lone Ni atom on free-standing graphene with a divacancy edge-decorated by one H per rim atom (4 rim atoms), relaxed adsorption geometry / r2SCAN+rVV10 / Q_B(Ni) 0.49 e / local magnetic moment on the Ni atom from Hirshfeld partitioning 0.00 μB / total spin magnetic moment 0 μB / nearest-neighbor Ni–C distance 1.97 Å
gas-phase dissociative electron attachment e⁻ + HfCp(OMe)3 → HfCp(OMe)2⁻ + OCH3 / B2GP-PLYP-D3(BJ)//ωB97X-D3(BJ) (remark: not checked against measurements) / E_th (thermochemical, 0 K) 4.83 eV
amorphous Si4O5N2, one NH3 molecule, at one cell's bottleneck, in a ring of 8 Si, 4 N and 4 O atoms, centred 1.95 Å from the nearest atom of the undisturbed glass, closest contact H to O 2.32 Å / transition-state theory on r2SCAN+rVV10 (remark: not checked against measurements; a learned potential made the glass; uncertain by an order of magnitude or more; a real film may be far more permeable) / cell-specific log10 permeability (mol/(m s Pa), dilute gas, T = 200 °C) -22.3 / cell-specific log10 permeability (mol/(m s Pa), dilute gas, T = 400 °C) -20.1 / cell-specific log10 permeability (mol/(m s Pa), dilute gas, T = 900 °C) -17.7
an isolated pair of neutral Ar and W atoms, lowest electronic state found, head-on collision, by centre-of-mass energy / scalar-relativistic PBE0 (remark: not checked against measurements) / minimum approach distance at an energy of 300 eV 0.836 Å / minimum approach distance at an energy of 1000 eV 0.598 Å / minimum approach distance at an energy of 3000 eV 0.4239 Å